Computed values

Formula & Symmetry & Case & Theory & Atomic volume [Å³/atom] \\
\hline
tetragonal In2AlBN4 & #82 & +2% uniaxial strain along [110] & DFT (PBEsol) & 11.2 \\
orthorhombic InGaPBi & #17 & - & DFT (PBEsol) & 28.2 \\
Pt4AlGe3 & Pm & - & PET-OMAD-S (machine-learned potential) & 15.9 \\
Li3Ga & Fm-3m & -1.2% biaxial strain in the (110) plane & MS2 & 15.4 \\
rhombohedral Ti4BN3 & #166 & - & PET-OMAD-S (machine-learned potential) & 9.7 \\
rhombohedral SrCu4P2 & #166 & - & DFT (PBEsol) & 15.2 \\
rhombohedral B4PAs2Sb & #160 & - & HSE06 hybrid DFT & 14.1 \\
tetragonal CoAg2Cu & #123 & - & EAM (force field) & 14.6 \\